Simulation summary

With mBEEF, we obtain for C7H5NO5 [P-1] (+1.6% biaxial strain in the (100) plane) a computed minimum direct band gap of 2.817 eV.

Calculations on trigonal NiGe$_{4}$ [P3$_{1}$21] with r²SCAN (remark: doubtful: the average over energy may be far from the value at the Fermi level itself, and can even change the other way) yield a DOS near E$_{F}$ (about ±0.4 eV) of 0.364 states/eV per atom.

With TM, we obtain for Ti2TaNbC3 [Cm] a computed band gap of 0.00 eV.

Calculations on Y2CoCuO6 [R-3] with r²SCAN yield a volumetric mass density of 6.228 g cm⁻³, a mean nearest-neighbor separation of 1.966 Å, a lattice parameter a of 5.415 Å, a cell parameter along the c axis of 12.48 Å and an Y-site bond length averaged over the 9 nearest neighbours of 2.507 Å.

Calculations on orthorhombic Hf$_{4}$Sr$_{4}$O$_{11}$ [Amm2] with HSE06 yield an energy at which optical absorption first reaches 10 per micrometre of 2.079 eV, a power reflection coefficient at 589 nm of 19.23 %, a RI at 589 nm of 2.433, a k at 589 nm of 0.513, a RI at 193 nm of 2.565 and a k at 193 nm of 0.651.

Calculations on monoclinic SnTa$_{2}$O$_{6}$ [C2/m] ((001) in-plane biaxial strain of -1.6%) with r²SCAN+rVV10 yield a computed band gap of 2.49 eV.

Calculations on rhombohedral Zn$_{2}$Mg$_{3}$STe$_{4}$ [R3m] with PET-OMAD-S (machine-learned potential) (remark: without LO-TO splitting) yield a highest-frequency Γ mode without LO–TO splitting of 361 cm^-1.

With rMS-RPBEl, we obtain for monoclinic BiPt$_{2}$PdTe [P2$_{1}$/m] a volume per atom of 21.1 Å³/atom.

With HSE06, we obtain for orthorhombic TiZr$_{3}$Se$_{8}$ [Cmmm] (uniaxial strain ∥ [010]: -1.5%) a lattice parameter a of 8.957 Å, a b of 8.896 Å, a cell parameter along the c axis of 7.608 Å, a volumetric mass density of 5.223 g cm⁻³, a mean nearest-neighbor separation of 2.570 Å and a shortest Ti–X distance (X in the first shell) of 2.504 Å.

Calculations on trigonal Mo$_{2}$TaSe$_{2}$Te$_{4}$ [P3m1] with LDA yield an E$_{form}$ of -0.48 eV atom⁻¹.

With r²SCAN, we obtain for Cu5SnSi [P4/mmm] (-3% uniaxial strain along [110], other dimensions held) a computed band gap of 0.00 eV.

Calculations on cubic Ir$_{2}$Si [Fm-3m] with MACE-MPA-0 (machine-learned potential) (remark: without LO-TO splitting) yield a highest-frequency Γ mode without LO–TO splitting of 321 cm^-1.

With PBEsol, we obtain for trigonal SnCaTeO$_{6}$ [P312] a c$_{13}$ of 54.82 GPa, a c$_{33}$ of 106.5 GPa, a c$_{44}$ of 43.49 GPa, a Poisson's ratio from the Hill-averaged bulk and shear moduli of 0.286, an aggregate compressional wave velocity V$_{P}$ of 5.705 km s⁻¹ and a S-wave velocity of the polycrystalline material of 3.123 km s⁻¹.

With r²SCAN, we obtain for tetragonal MoTaTi$_{2}$ [P4/mmm] (cell parameters taken from Ti$_{2}$TaFe) a DOS near E$_{F}$ (about ±0.2 eV) of 1.271 states/eV per atom and a Fermi velocity averaged over the Fermi surface of 3.964 10⁵ m/s.

With PBEsol, we obtain for rhombohedral CdZrF$_{6}$ (cadmium hexafluorozirconate) [R-3] (remark: doubtful) a mean nearest-neighbor separation of 2.028 Å, a lattice parameter a of 5.939 Å, a cell parameter along the c axis of 14.62 Å and a Zr-site bond length averaged over the 6 nearest neighbours of 2.001 Å.

With PBEsol, we obtain for trigonal Al$_{3}$Co$_{2}$ [P-3m1] ((11-20) in-plane biaxial strain of +1%) a DOS near E$_{F}$ (about ±0.2 eV) of 0.799 states/eV per atom, a strain energy of 2.367 meV/atom and a half-trace of the in-plane stress tensor (compression negative) of 2.811 GPa.